Calculated properties

Calculations on the product complex of the gas-phase protolysis Rh(hfac)(CO)2 + HCl → RhCl(CO)2 + Hhfac (singlet; Hhfac: hexafluoroacetylacetone (enol), hfac: hexafluoroacetylacetonate) with ωB97X-D3(BJ) yield a Rh–O distance (bond broken in the reaction) of 2.12 Å, a Rh–O Mayer BO (bond cleaved in the reaction) of 0.14, a H–Cl distance (bond broken in the reaction) of 2.19 Å, a H–Cl Mayer BO (bond cleaved in the reaction) of 0.15, a r_Rh–Cl (bond formed during the reaction) of 2.33 Å and a Mayer bond order (MBO) of the Rh–Cl bond created during the reaction of 0.67.

With ωB97X-D3(BJ), we obtain for the gas-phase ligand exchange Rh(acac)(cod) + AlI3 → Rh(cod)I + Al(acac)I2 (acac: acetylacetonate, cod: 1,5-cyclooctadiene) a reacting Rh-O bond length in reactant 1 of 2.05 Å, a Rh-O Mayer BO (reacting bond, reactant 1) of 0.70, a Hirshfeld charge q_Rh in reactant 1 of 0.34 e, a reacting Al-I bond distance in reactant 2 of 2.43 Å, a BO_Mayer(Al–I) of the reacting bond in reactant 2 of 1.29 and an aluminum partial charge in reactant 2 (Hirshfeld scheme) of 0.35 e.

Calculations on the reaction Rh(hfac)(CO)2 + H2O2 → Rh(OOH)(CO)2 + Hhfac in the gas phase (Hhfac: hexafluoroacetylacetone (enol), hfac: hexafluoroacetylacetonate) with ωB97X-D3(BJ) yield a Rh-O distance (new bond, first product) of 1.97 Å, a Mayer bond index for the Rh-O bond formed in the first product of 0.87, a q_Hirshfeld(Rh) in product 1 of 0.22 e, a newly formed H–O bond distance in product 2 of 0.99 Å and a MBO of the newly formed H–O bond in product 2 of 0.88.